rev-vdW-DF2//r2SCAN+rVV10 predicts that the reaction P(SiH3)3(g) + Cl* → P(SiH3)2* + SiH3Cl(g) (exchange with a surface group; the two bonds swap partners) at a surface Ge atom next to Si on Si(001)-2x1:Cl (surface cell area 2.36 nm²) (remark: not checked against measurements; includes a rearrangement after desorption) has a product desorption energy of -0.34 eV. r2SCAN+rVV10 predicts that the etch step *WOCl3 + *Cl → WOCl4(g) (the W is an adatom, and takes Cl from the terrace) on W(110) with 3.5×10¹⁴ cm⁻² Cl adsorbed on the terrace (surface unit cell of 1.13 nm²) (remark: not checked against measurements; its electronic state is in doubt) has a ΔE_des of the volatile product from its most stable adsorbed configuration located of 5.13 eV. r2SCAN+rVV10 gives the etch step *ReF2 + *F → ReF3(g) (the Re is an adatom, and takes F from the terrace) on Re(0001) with 3.8×10¹⁴ cm⁻² F adsorbed on the terrace (surface unit cell of 1.05 nm²) (remark: not checked against measurements; a structure isn't fully relaxed; the open-shell product is less sure) an E_des of the gaseous product of 5.03 eV. r2SCAN+rVV10 predicts that the etch step *PtO + *O → PtO2(g) (the Pt is an adatom, and takes O from the terrace) on Pt(111) with 3.7×10¹⁴ cm⁻² O adsorbed on the terrace (surface unit cell of 1.07 nm²) (remark: not checked against measurements; a structure isn't fully relaxed; its electronic state is in doubt) has a ΔE_des of the volatile product from its most stable adsorbed configuration located of 3.02 eV. ωB97M-V//r2SCAN+rVV10 gives the etch step (*Si)SiCl3 + HCl(g) → *SiH + SiCl4(g) (HCl breaking the last Si-Si back bond; once the site has reacted with 2 HCl) on Si(111), with one H on each top Si atom (1.15 nm² cell) (remark: not checked against measurements; a better way to the gas may need less; other bonds change too; the product probably lies well above its usual form) an E_des of the gaseous product of 0.41 eV. RPBE//r2SCAN+rVV10 gives the etch step (*O)SiF3 + COF2(g) → *OCOF + SiF4(g) (COF2 breaking the last Si-O back bond; once the site has reacted with 1 HF) on α-quartz SiO₂(0001) with a geminal silanol density of 9.7 nm⁻² (1.44 nm² supercell) (remark: not checked against measurements; includes a rearrangement after desorption) a desorption energy of the gas-phase product of -1.22 eV. ωB97M-V//r2SCAN+rVV10 gives the etch step *Ga + *AsH2 + HF(g) → *Ga-F + AsH3(g) (HF turning AsH2 into AsH3; once the site has reacted with 1 HF) on GaAs(110), with one OH on each top Ga and one H on each top As (surface unit cell of 1.35 nm²) (remark: not checked against measurements; a surface atom is also pulled from its site; includes a rearrangement after desorption; the surface is metastable, as it has a lower form) an E_des of the gaseous product of -0.38 eV. r2SCAN+rVV10 predicts that the reaction N-H* + SiMe3(NEt2) → N-SiMe3* + HNEt2 (first ligand exchange) on β-Si₃N₄(0001) terminated with 6.0 NH₂ and 6.0 NH groups per nm² (surface cell area 1.50 nm²) (remark: not checked against measurements; includes a rearrangement after desorption; the by-product is still bonded) has a product desorption energy of -1.47 eV.